{"formula": "Mn2Co3In", "sg": "Cmmm", "xc": "r²SCAN", "density [g/cm³]": 8.495, "mean distance to the nearest neighbour [Å]": 2.510, "lattice constant a [Å]": 4.162, "lattice constant b [Å]": 12.38, "lattice constant c [Å]": 3.046, "mean distance from the In site to its 14 nearest neighbours [Å]": 2.766}
{"formula": "MgTaF6", "sg": "Fm-3m", "xc": "r²SCAN", "density [g/cm³]": 4.295, "mean distance to the nearest neighbour [Å]": 1.974, "lattice constant a [Å]": 7.903, "mean distance from the Mg site to its 6 nearest neighbours [Å]": 1.973}
{"formula": "InAl5N6", "sg": "P31m", "xc": "r²SCAN", "density [g/cm³]": 4.145, "mean distance to the nearest neighbour [Å]": 1.905, "lattice constant a [Å]": 5.500, "lattice constant c [Å]": 5.103, "mean distance from the In site to its 4 nearest neighbours [Å]": 2.142}
{"formula": "SrTiPt2Sn", "sg": "I-4m2", "xc": "r²SCAN", "density [g/cm³]": 9.925, "mean distance to the nearest neighbour [Å]": 2.784, "lattice constant a [Å]": 4.291, "lattice constant c [Å]": 11.71, "mean distance from the Sn site to its 4 nearest neighbours [Å]": 2.686}
{"formula": "ZnAl2SeS3", "sg": "Cm", "xc": "r²SCAN", "density [g/cm³]": 3.263, "mean distance to the nearest neighbour [Å]": 2.300, "lattice constant a [Å]": 7.378, "lattice constant b [Å]": 7.459, "lattice constant c [Å]": 5.448, "β of the conventional cell [°]": 91.05}
{"formula": "AuNi2", "sg": "I4/mmm", "xc": "PBEsol", "density [g/cm³]": 13.75, "mean distance to the nearest neighbour [Å]": 2.484, "lattice constant a [Å]": 2.724, "lattice constant c [Å]": 10.23, "mean distance from the Ni site to its 12 nearest neighbours [Å]": 2.595}
{"formula": "CaZn3", "sg": "Pm-3m", "xc": "PBEsol", "density [g/cm³]": 5.170, "mean distance to the nearest neighbour [Å]": 2.993, "lattice constant a [Å]": 4.233, "mean distance from the Zn site to its 12 nearest neighbours [Å]": 2.993}
{"formula": "NbPt3", "sg": "P4/mmm", "xc": "PBEsol", "density [g/cm³]": 18.22, "mean distance to the nearest neighbour [Å]": 2.774, "lattice constant a [Å]": 2.781, "lattice constant c [Å]": 7.992, "mean distance from the Nb site to its 12 nearest neighbours [Å]": 2.774}
{"formula": "Pb2ZnO2Cl2", "sg": "C2/m", "xc": "r²SCAN+rVV10", "density [g/cm³]": 7.003, "mean distance to the nearest neighbour [Å]": 2.242, "lattice constant a [Å]": 11.46, "lattice constant b [Å]": 3.786, "lattice constant c [Å]": 7.494, "β of the conventional cell [°]": 121.8}
{"formula": "WRu5Si4", "sg": "P4/mmm", "xc": "r²SCAN", "density [g/cm³]": 10.40, "mean distance to the nearest neighbour [Å]": 2.503, "lattice constant a [Å]": 2.882, "lattice constant c [Å]": 15.40, "mean distance from the W site to its 14 nearest neighbours [Å]": 2.874}
{"formula": "BSb", "sg": "R-3m", "xc": "r²SCAN", "density [g/cm³]": 5.931, "mean distance to the nearest neighbour [Å]": 2.015, "lattice constant a [Å]": 3.736, "lattice constant c [Å]": 18.42, "mean distance from the Sb site to its 4 nearest neighbours [Å]": 2.431}
{"formula": "CaZnC2N4", "sg": "R-3m", "case": "1 + 1 superlattice", "xc": "r²SCAN", "density [g/cm³]": 3.084, "mean distance to the nearest neighbour [Å]": 1.502, "lattice constant a [Å]": 3.453, "lattice constant c [Å]": 29.03, "mean distance from Ca to its 6 nearest neighbours [Å]": 2.394, "mean distance from Zn to its 6 nearest neighbours [Å]": 2.254}
{"formula": "TaCuSe2", "sg": "P63mc", "xc": "r²SCAN", "density [g/cm³]": 8.954, "mean distance to the nearest neighbour [Å]": 2.413, "lattice constant a [Å]": 3.530, "lattice constant c [Å]": 13.83, "mean distance from the Ta site to its 7 nearest neighbours [Å]": 2.673}
{"formula": "Nb2AgCl12", "sg": "P-1", "xc": "r²SCAN+D3(BJ)", "density [g/cm³]": 3.159, "mean distance to the nearest neighbour [Å]": 2.361, "lattice constant a [Å]": 6.223, "lattice constant b [Å]": 6.550, "lattice constant c [Å]": 10.72, "mean distance from Nb to its 6 nearest neighbours [Å]": 2.375}
{"formula": "Cs2MgC2O6", "sg": "R-3m", "xc": "r²SCAN", "density [g/cm³]": 3.955, "mean distance to the nearest neighbour [Å]": 1.669, "lattice constant a [Å]": 5.261, "lattice constant c [Å]": 21.55, "mean distance from the Cs site to its 6 nearest neighbours [Å]": 2.943}
{"formula": "Mo2SSe3", "sg": "P-1", "xc": "r²SCAN+rVV10", "density [g/cm³]": 6.139, "mean distance to the nearest neighbour [Å]": 2.471, "lattice constant a [Å]": 6.499, "lattice constant b [Å]": 6.743, "lattice constant c [Å]": 6.802, "mean distance from the Mo site to its 6 nearest neighbours [Å]": 2.533}